First-principles data

When one Ne atom in amorphous SiO2 is calculated with rev-vdW-DF2 on r2SCAN+rVV10 geometries (remark: not checked against measurements; a learned potential made the glass), the median of ETS − E_gas for permeation over 5 cells (TS: highest point of the easiest path through the glass, gas: free-gas reference state) is 0.41 eV and the migration barrier from the lowest-energy site to the highest saddle point on the most favorable path through the glass, median across 5 simulation cells is 0.51 eV.
When one H2 molecule in amorphous SiO2 with one OH group per six Si atoms (Si36O75H6 model) (diffusion bottleneck in a single cell, Si9O9 ring, centred 1.98 Å from the closest atom of the pristine glass, closest contact H···H at 2.04 Å) is calculated with PBE0-D3(BJ) on r2SCAN+rVV10 geometries (remark: not checked against measurements; the glass is a bond-switching model), the overall permeation barrier along the optimal minimum-energy path (MEP) through the glass, referenced to the isolated gas species is 0.46 eV and the migration energy Em (deepest site to the peak of the lowest-barrier path across the glass) is 0.59 eV.